formula & system & theory & assured HSE06 complexity factor for holes & minimum vertical separation between the two highest valence bands near the VBM (HSE06) [eV] \\
\hline
beta-trimagnesium diarsenide & carriers: holes & a calculation of masses (PBEsol's bands fitted to HSE06's, with spin-orbit coupling) & 2.1 & 0.42 \\